| Crystal | Case | Functional | Remark | Arrhenius Ea of the reaction from the adsorbed state at 250 °C [eV] | Base-10 logarithm of the unimolecular rate constant from the adsorbed state in s⁻¹ at 250 °C | log10 of the reverse rate constant in s⁻¹ at 250 °C | log10 of the reactive sticking coefficient at 250 °C |
|---|---|---|---|---|---|---|---|
| TiN(111) terminated by a full O overlayer where the next N plane would sit, with one H per three O | reaction Mo(C6H6)2 → Mo(C6H6)* + C6H6, A = 0.93 nm², P = 10 Pa | transition-state theory on rev-vdW-DF2//r2SCAN+rVV10 | this method missed its lab check on sticking probabilities; a lower path may exist; a structure isn't fully relaxed | 1.71 | -3.0 | 2.2 | -12.2 |